[PBEsol+SOC] cubic Y2RuCo (space group Fm-3m): calculated band gap = 0.0 eV
[HISS] orthorhombic TaMoO4 (space group Cmmm): calculated band gap = 0.0 eV
[HISS] Cr8Ru5, (10-11) slab, thickness: approx. 8 Å: calculated band gap = 0.0 eV
[DFT (PBEsol)] orthorhombic ordered Mg0.4Zn0.6O (space group Imm2): calculated band gap = 1.6 eV [measured: Mg0.4Zn0.6O (alloy, wurtzite, P63mc): optical gap = 4.35 eV (film, 298 K, approximate, excitonic absorption edge, barrier layers, optical transmittance)]
[HSE06+D3(BJ)] monoclinic In2Ga4Te3S3 (space group Cm), 2D form, 1-layer slab: calculated band gap = 2.2 eV
[HISS] monoclinic CaAgGe2(010) slab (space group P21/m), film 6.4 angstroms in thickness: calculated band gap = 0.0 eV
[HISS] monoclinic Ba2Pt2In(010) slab (space group C2/c), film 9.3 angstroms in thickness: calculated band gap = 0.0 eV
[HSEsol] Ta3TiMo2Pt2 (space group I4mm): calculated band gap = 0.0 eV
[HSE06@PBE] trigonal Al2GaB3N6(10-10) slab (space group P31m), film 12.8 angstroms in thickness: calculated band gap = 3.7 eV
[DFT (PBEsol)] MgCu2Se2, (11-20) film, about 8 Å thick (on the ordered crystal's own axes), with S for the outermost Se: calculated band gap = 0.8 eV
[HSE12] Nb6Mo5Rh (space group Immm), (001) surface, 6.8 Å film: calculated band gap = 0.0 eV
[hybrid DFT (HSE06)] tetragonal Hf3Se(110) slab (space group I-4), film 15.3 angstroms in thickness: calculated band gap = 0.0 eV
[HISS] cubic Rb2KCoH6(110) slab (space group Fm-3m), film 11.7 angstroms in thickness: calculated band gap = 3.9 eV
[hybrid DFT (HSE06)] CaAgBi (space group P63mc), (10-10) surface, 8.3 Å film: calculated band gap = 0.4 eV
[hybrid DFT (HSE06)] La2PdAl2 (space group C2/m), (001) surface, 9.2 Å film: calculated band gap = 0.0 eV
[hybrid DFT (HSE06)] orthorhombic CsKAgSb(110) slab (space group Ama2), film 12.8 angstroms in thickness (remark: doubtful: the gap is so narrow that the bands may be crossed or inverted): calculated band gap = 0.1 eV
[HSE12] RuCoCu (space group P-3m1), (10-10) surface, 8.9 Å film: calculated band gap = 0.0 eV
[HSE06+D3(BJ)] rhombohedral Hf2PSe2 (space group R-3m), 2D form, 2 layers thick: calculated band gap = 0.0 eV
[DFT (r2SCAN)] monoclinic ZrF4(001) slab (space group P21/c), film 15.3 angstroms in thickness: calculated band gap = 5.5 eV
[HSEsol] HfZr6Ti5Fe2Se4 (space group Cm): calculated band gap = 0.0 eV
[DFT (r2SCAN)] tetragonal Lu2BiO2(101) slab (space group I4/mmm), film 3.6 angstroms in thickness: calculated band gap = 0.0 eV [measured: bulk Lu2BiO2 (ThCr2Si2 type, I4/mmm): band gap = 0 eV (a metal, no gap)]
[HSEsol] tetragonal CsAuC2(110) slab (space group P4/mmm), film 13.4 angstroms in thickness: calculated band gap = 2.7 eV
[hybrid DFT (HSE06)] YMn2Ge2 (space group I4/mmm), (100) surface, 3.9 Å film: calculated band gap = 0.0 eV
[hybrid DFT (HSE06)] monoclinic Sc3Pd7(100) slab (space group C2/m), film 14.1 angstroms in thickness: calculated band gap = 0.0 eV